First-principles data

When a Zn atom (bonded to 4 O; 3.87 Å from the defect) at an O vacancy holding one H (charge +1; as H on metal; the missing O was bonded to 1 Ga and 2 Zn; nearest metals Ga at 1.7 Å, Zn at 1.9 Å, Zn at 2.9 Å, Ga at 3.4 Å and Zn at 3.4 Å) in amorphous In-Ga-Zn oxide (In:Ga:Zn = 1:1:4) is calculated with r²SCAN (remark: not checked against measurements; a learned potential made the glass; without the cell's charged background, about 0.2 eV higher per unit of positive charge; with the core hole its sign may differ), the initial-state zinc 1s core-electron binding energy minus its mean value in the film without defects is -0.58 eV and the initial-state zinc 1s core-electron binding energy minus that of the same atom without the defect is -0.17 eV.
When a Zn atom (bonded to 4 O; 1.99 Å from the defect) at an O vacancy (charge +2; the missing O was bonded to 1 In and 3 Zn; nearest metals Zn at 2.0 Å, Zn at 2.2 Å, In at 2.4 Å, Zn at 2.7 Å and Zn at 3.3 Å) in amorphous In-Zn oxide (In:Zn = 1:2) is calculated with r²SCAN (remark: not checked against measurements; a learned potential made the glass; includes a lasting rearrangement of the glass; without the cell's charged background, about 0.2 eV higher per unit of positive charge; with the core hole its sign may differ), the initial-state zinc 1s core-electron binding energy minus its mean value in the film without defects is 0.59 eV and the initial-state zinc 1s core-electron binding energy minus that of the same atom without the defect is 0.46 eV.
We ran r²SCAN on a Zn atom (bonded to 5 O; 2.73 Å from the defect) at interstitial H (charge -1; as a hydroxyl; nearest metals Zn at 2.4 Å, Ga at 2.5 Å, Zn at 2.6 Å, Ga at 2.7 Å and Zn at 2.7 Å) in amorphous InGaZnO_x (In/Ga/Zn molar ratio 1/2/1) (remark: not checked against measurements; a learned potential made the glass; it may ionize in a larger cell; metals trap two of the electrons, and in HSE06 such forms are almost never as stable as charge +1; without the cell's charged background, about 0.2 eV higher per unit of positive charge; with the core hole its sign may differ) and found that its initial-state zinc 1s core-electron binding energy minus its mean value in the film without defects is -0.08 eV and its initial-state zinc 1s core-electron binding energy minus that of the same atom without the defect is 0.04 eV.
We ran r²SCAN on a Zn atom (bonded to 4 O; 3.18 Å from the defect) at an O vacancy holding two H (charge +2; as one H on metal and a hydroxyl; the missing O was bonded to 1 In and 3 Zn; nearest metals Zn at 2.0 Å, Zn at 2.3 Å, Zn at 2.4 Å, In at 2.4 Å and Zn at 3.2 Å) in amorphous In-Zn oxide (In:Zn = 1:3) (remark: not checked against measurements; a learned potential made the glass; without the cell's charged background, about 0.2 eV higher per unit of positive charge; with the core hole its sign may differ) and found that its initial-state zinc 1s core-electron binding energy minus its mean value in the film without defects is 0.48 eV and its initial-state zinc 1s core-electron binding energy minus that of the same atom without the defect is 0.07 eV.
We ran r²SCAN on a Zn atom (bonded to 4 O; to 5 O without the defect; 3.14 Å from the defect) at interstitial H (charge -1; as H on metal; nearest metals Zn at 1.6 Å, Zn at 2.0 Å, In at 2.7 Å, Ga at 2.8 Å and Zn at 3.1 Å) in amorphous InGaZnO4 cooled from the melt at 270 K/ps (remark: not checked against measurements; a learned potential made the glass; usually not the lowest form at this charge; includes a lasting rearrangement of the glass; without the cell's charged background, about 0.2 eV higher per unit of positive charge; with the core hole its sign may differ) and found that its initial-state zinc 1s core-electron binding energy minus its mean value in the film without defects is -0.10 eV and its initial-state zinc 1s core-electron binding energy minus that of the same atom without the defect is 0.25 eV.
When a Zn atom (bonded to 4 O; 2.76 Å from the defect) at an O vacancy (charge 0; the missing O was bonded to 1 Ga and 2 Zn; nearest metals Zn at 1.3 Å, Ga at 1.8 Å, Zn at 2.8 Å, Ga at 3.0 Å and Zn at 3.1 Å) in amorphous Ga-Zn oxide (Ga:Zn = 2:1) is calculated with r²SCAN (remark: not checked against measurements; a learned potential made the glass; includes a lasting rearrangement of the glass; with the core hole its sign may differ), the initial-state zinc 1s core-electron binding energy minus its mean value in the film without defects is 0.37 eV and the initial-state zinc 1s core-electron binding energy minus that of the same atom without the defect is 0.44 eV.
We ran r²SCAN on a Zn atom (bonded to 4 O; 3.87 Å from the defect) at an O vacancy holding two H (charge 0; as two H on metals; the missing O was bonded to 2 In and 1 Zn; nearest metals In at 2.1 Å, In at 2.1 Å, Zn at 2.2 Å, In at 3.2 Å and Zn at 3.2 Å) in amorphous InGaZnO_x (In/Ga/Zn molar ratio 5/1/3) (remark: not checked against measurements; a learned potential made the glass; with the core hole its sign may differ) and found that its initial-state zinc 1s core-electron binding energy minus its mean value in the film without defects is 0.25 eV and its initial-state zinc 1s core-electron binding energy minus that of the same atom without the defect is 0.01 eV.
We ran r²SCAN on a Zn atom (bonded to 4 O; 3.55 Å from the defect) at interstitial H (charge -1; as H on metal; nearest metals Zn at 1.7 Å, Zn at 1.8 Å, In at 2.8 Å, Zn at 2.9 Å and Zn at 3.1 Å) in amorphous In-Zn oxide (In:Zn = 1:1) (remark: not checked against measurements; a learned potential made the glass; usually not the lowest form at this charge; without the cell's charged background, about 0.2 eV higher per unit of positive charge; with the core hole its sign may differ) and found that its initial-state zinc 1s core-electron binding energy minus its mean value in the film without defects is 0.53 eV and its initial-state zinc 1s core-electron binding energy minus that of the same atom without the defect is -0.12 eV.
We ran r²SCAN on a Zn atom (bonded to 4 O; 3.39 Å from the defect) at an O vacancy holding one H (charge +1; as H on metal; the missing O was bonded to 3 In; nearest metals In at 2.1 Å, In at 2.3 Å, In at 2.6 Å, In at 2.9 Å and In at 3.3 Å) in amorphous In-Ga-Zn oxide (In:Ga:Zn = 5:1:6) (remark: not checked against measurements; a learned potential made the glass; without the cell's charged background, about 0.2 eV higher per unit of positive charge; with the core hole its sign may differ) and found that its initial-state zinc 1s core-electron binding energy minus its mean value in the film without defects is 0.20 eV and its initial-state zinc 1s core-electron binding energy minus that of the same atom without the defect is 0.02 eV.
We ran r²SCAN on a Zn atom (bonded to 4 O; 3.80 Å from the defect) at an O vacancy holding one H (charge +1; as H on metal; the missing O was bonded to 1 In and 2 Zn; nearest metals Zn at 1.9 Å, In at 2.1 Å, Zn at 2.4 Å, Zn at 3.0 Å and Zn at 3.0 Å) in amorphous InGaZnO_x (In/Ga/Zn molar ratio 1/3/6) (remark: not checked against measurements; a learned potential made the glass; without the cell's charged background, about 0.2 eV higher per unit of positive charge; with the core hole its sign may differ) and found that its initial-state zinc 1s core-electron binding energy minus its mean value in the film without defects is -0.03 eV and its initial-state zinc 1s core-electron binding energy minus that of the same atom without the defect is 0.10 eV.
We ran r²SCAN on a Zn atom (bonded to 4 O; 2.59 Å from the defect) (the higher in shift of 2 such) at interstitial H (charge -1; as a hydroxyl; nearest metals Zn at 2.3 Å, Zn at 2.3 Å, In at 2.5 Å, Zn at 2.6 Å and Zn at 2.6 Å) in a-InZnO (In:Zn = 1:5) (remark: not checked against measurements; a learned potential made the glass; it may ionize in a larger cell; metals trap two of the electrons, and in HSE06 such forms are almost never as stable as charge +1; includes a lasting rearrangement of the glass; without the cell's charged background, about 0.2 eV higher per unit of positive charge; with the core hole its sign may differ) and found that its initial-state zinc 1s core-electron binding energy minus its mean value in the film without defects is -0.12 eV and its initial-state zinc 1s core-electron binding energy minus that of the same atom without the defect is 0.07 eV.
We ran r²SCAN on a Zn atom (bonded to 4 O; 3.52 Å from the defect) at interstitial H (charge -1; as H on metal; nearest metals Ga at 1.6 Å, Ga at 2.0 Å, Zn at 2.6 Å, Zn at 3.1 Å and In at 3.3 Å) in amorphous InGaZnO_x (In/Ga/Zn molar ratio 2/1/3) (remark: not checked against measurements; a learned potential made the glass; usually not the lowest form at this charge; without the cell's charged background, about 0.2 eV higher per unit of positive charge; with the core hole its sign may differ) and found that its initial-state zinc 1s core-electron binding energy minus its mean value in the film without defects is -0.10 eV and its initial-state zinc 1s core-electron binding energy minus that of the same atom without the defect is -0.04 eV.